{"compound": "V3CP", "space_group": "#63", "system": "temperature: 300", "method": "DFT-r2SCAN", "remark": "without scattering by electrons; metallic, and in good metals electrons carry most of the heat; the lattice part leaves out scattering by electrons, so may be too high", "r2SCAN-BTE phonon thermal conductivity at 300 K, maximised over all directions [W/m-K]": 17.76, "isotropic average of the lattice thermal conductivity tensor at 300 K without isotopic disorder (phonon Boltzmann equation, r2SCAN meta-GGA) [W/m-K]": 14.59, "r2SCAN-BTE κl ∥ a at 300 K [W/m-K]": 17.47, "κL along b at 300 K (r2SCAN, phonon BTE) [W/m-K]": 8.44, "c-axis lattice thermal conductivity at 300 K from the Boltzmann transport equation with r2SCAN [W/m-K]": 17.76}
{"compound": "AlN (aluminum nitride)", "system": "temperature: 300", "method": "DFT-r2SCAN", "r2SCAN-BTE phonon thermal conductivity at 300 K, maximised over all directions [W/m-K]": 341.64, "isotropic average of the lattice thermal conductivity tensor at 300 K without isotopic disorder (phonon Boltzmann equation, r2SCAN meta-GGA) [W/m-K]": 330.93, "four-phonon contribution to the total scattering rate of heat-carrying phonons at 300 K (BTE, r2SCAN) [%]": 2.1, "phonon mean-free-path at a normalised accumulated thermal conductivity of 0.5 at 300 K (Peierls–Boltzmann equation, r²SCAN) [nm]": 261.9, "r2SCAN-BTE κl ∥ a at 300 K [W/m-K]": 341.64, "κL along b at 300 K (r2SCAN, phonon BTE) [W/m-K]": 341.64, "experiment": "thermal conductivity = 170 W/(m K) (manufacturer's data)"}